First-principles data

r²SCAN run on ZnAgY2As2O2 (P-4m2) finished: upper limit of the phonon spectrum = 583 cm-1, mean phonon frequency = 209 cm-1, θD (from mean phonon frequency) = 400 K, largest phonon DOS gap = 65 cm-1, zero-point vibrational energy = 38.8 meV/atom, specific heat capacity at constant volume cV (T = 298 K) = 0.335 J/g·K
r²SCAN run on MnMg3N4 (Pmn21) finished: upper limit of the phonon spectrum = 836 cm-1, mean phonon frequency = 415 cm-1, θD (from mean phonon frequency) = 796 K, largest phonon DOS gap = 27 cm-1, zero-point vibrational energy = 77.1 meV/atom, specific heat capacity at constant volume cV (T = 298 K) = 0.773 J/g·K
r²SCAN+rVV10 run on Ca2N (R-3m) finished: upper limit of the phonon spectrum = 488 cm-1, mean phonon frequency = 253 cm-1, θD (from mean phonon frequency) = 486 K, largest phonon DOS gap = 0 cm-1, zero-point vibrational energy = 47.1 meV/atom, specific heat capacity at constant volume cV (T = 298 K) = 0.692 J/g·K
r²SCAN run on Cu3GeF8 (C222) (remark: has imaginary modes; may be too low, without LO-TO splitting) finished: upper limit of the phonon spectrum = 622 cm-1
r²SCAN run on layered perovskite lanthanum dititanate (P21) finished: upper limit of the phonon spectrum = 830 cm-1, highest zone-center longitudinal optical phonon frequency = 823 cm-1, mean phonon frequency = 340 cm-1, θD (from mean phonon frequency) = 651 K, largest phonon DOS gap = 25 cm-1, zero-point vibrational energy = 63.1 meV/atom
r²SCAN+rVV10 run on SnZnAg2TeS3 (Cm) finished: upper limit of the phonon spectrum = 351 cm-1, highest zone-center longitudinal optical phonon frequency = 351 cm-1, mean phonon frequency = 160 cm-1, θD (from mean phonon frequency) = 306 K, largest phonon DOS gap = 15 cm-1, zero-point vibrational energy = 29.7 meV/atom
r²SCAN+rVV10 run on Sr4OBr6 (P63mc) finished: upper limit of the phonon spectrum = 396 cm-1, highest zone-center longitudinal optical phonon frequency = 396 cm-1, mean phonon frequency = 126 cm-1, θD (from mean phonon frequency) = 242 K, largest phonon DOS gap = 161 cm-1, zero-point vibrational energy = 23.5 meV/atom
r²SCAN run on RbAu(IO3)4 (C2) finished: upper limit of the phonon spectrum = 830 cm-1, highest zone-center longitudinal optical phonon frequency = 830 cm-1, mean phonon frequency = 329 cm-1, θD (from mean phonon frequency) = 632 K, largest phonon DOS gap = 138 cm-1, zero-point vibrational energy = 61.3 meV/atom
r²SCAN+rVV10 run on Cu2InGaTe2Se2 (C2) finished: upper limit of the phonon spectrum = 228 cm-1, highest zone-center longitudinal optical phonon frequency = 227 cm-1, mean phonon frequency = 134 cm-1, θD (from mean phonon frequency) = 258 K, largest phonon DOS gap = 0 cm-1, zero-point vibrational energy = 25.0 meV/atom
r²SCAN+rVV10 run on Ca5TeSe4 (I4/m) finished: upper limit of the phonon spectrum = 270 cm-1, highest zone-center longitudinal optical phonon frequency = 270 cm-1, mean phonon frequency = 147 cm-1, θD (from mean phonon frequency) = 283 K, largest phonon DOS gap = 0 cm-1, zero-point vibrational energy = 27.4 meV/atom
r²SCAN run on Fe2Al3Si (Fd-3m) finished: upper limit of the phonon spectrum = 416 cm-1, mean phonon frequency = 266 cm-1, θD (from mean phonon frequency) = 510 K, largest phonon DOS gap = 9 cm-1, zero-point vibrational energy = 49.4 meV/atom, specific heat capacity at constant volume cV (T = 298 K) = 0.588 J/g·K
r²SCAN+rVV10 run on Ga2SrSe2S2 (Cccm) finished: upper limit of the phonon spectrum = 383 cm-1, mean phonon frequency = 178 cm-1, θD (from mean phonon frequency) = 342 K, largest phonon DOS gap = 19 cm-1, zero-point vibrational energy = 33.2 meV/atom, specific heat capacity at constant volume cV (T = 298 K) = 0.360 J/g·K
r²SCAN run on PdRb2CsF5 (P4/mbm) finished: upper limit of the phonon spectrum = 564 cm-1, highest zone-center longitudinal optical phonon frequency = 564 cm-1, mean phonon frequency = 181 cm-1, θD (from mean phonon frequency) = 348 K, largest phonon DOS gap = 220 cm-1, zero-point vibrational energy = 33.7 meV/atom
r²SCAN run on PdZrGe (Pnma) (remark: may be too low, without LO-TO splitting) finished: upper limit of the phonon spectrum = 256 cm-1
r²SCAN run on L21 InAu2Y finished: upper limit of the phonon spectrum = 163 cm-1, mean phonon frequency = 88 cm-1, θD (from mean phonon frequency) = 168 K, largest phonon DOS gap = 34 cm-1, zero-point vibrational energy = 16.3 meV/atom, specific heat capacity at constant volume cV (T = 298 K) = 0.164 J/g·K
r²SCAN+U run on BaMnS2O8 (R-3) finished: upper limit of the phonon spectrum = 1197 cm-1, highest zone-center longitudinal optical phonon frequency = 1190 cm-1, mean phonon frequency = 471 cm-1, θD (from mean phonon frequency) = 904 K, largest phonon DOS gap = 344 cm-1, zero-point vibrational energy = 87.6 meV/atom